Simulation summary

crystal; symmetry; method; a-axis length [Å]
Nb₂Ru₆B; Fm-3m; r2SCAN meta-GGA; 7.900